DFT results

PBEsol on HSE06 geometries gives the B-Cl pair (B_Si–Cl_C) in 4H-carborundum (4H polytype, charge -1, spin 1/2, on the hexagonal site of C and the quasi-cubic site of Si, about C1 symmetry, nucleus: C with 4 Si at 1.83 to 1.89 Å, 1.83 Å from the atom with the most spin) an isotropic HFCC for ¹³C of 33.8 MHz, a dipolar part of the ¹³C hyperfine interaction, (A∥ − A_iso)/2 of 1.74 MHz and a local spin population from Voronoi analysis of 0.031 electrons.
DD-PBE0 on HSE06 geometries gives a substitutional In atom (In_C) in cubic diamond (carbon) (charge 0, spin 1/2, about C3v symmetry, nucleus: C with 4 C at 1.52 to 1.54 Å, 3.66 Å from the atom with the most spin, mean of 3 alike) an isotropic HFCC for ¹³C of 6.40 MHz, a dipolar part of the ¹³C hyperfine interaction, (A∥ − A_iso)/2 of 1.66 MHz and a local spin population from Voronoi analysis of 0.010 electrons.